Al₃InO₆ (No. 146) / PBEsol (remark: doubtful) / hole eff. mass (directional harmonic avg.): 2.058 m0